{"compound": "gas-phase ion-pair dissociation e⁻ + IrOI → IrO⁺ + I⁻ + e⁻", "method": "B2GP-PLYP-D3(BJ)//ωB97X-D3(BJ)", "remark": "not checked against measurements; a ground state's spin is unsure", "thermochemical threshold energy at 0 K [eV]": 9.44}
{"compound": "amorphous mixed oxide of indium, gallium and zinc in the atomic proportions 1:1:4", "system": "Zn atom (bonded to 4 O; 3.07 Å from the defect) at interstitial H (charge -1; as H on metal; nearest metals Ga at 1.5 Å, In at 2.3 Å, Zn at 2.5 Å, Zn at 2.5 Å and Zn at 3.1 Å)", "method": "r2SCAN meta-GGA", "remark": "not checked against measurements; a learned potential made the glass; usually not the lowest form at this charge; includes a lasting rearrangement of the glass; without the cell's charged background, about 0.2 eV higher per unit of positive charge; with the core hole its sign may differ", "initial-state Zn 1s binding-energy shift (relative to its element's mean in the defect-free film) [eV]": -0.17, "initial-state Zn 1s binding-energy shift (relative to the same atom without the defect) [eV]": 0.23}